Computed values

## Cd2Mg4S5Se [P3m1, #156]
MS0 results
electron effective mass: 0.29 electron masses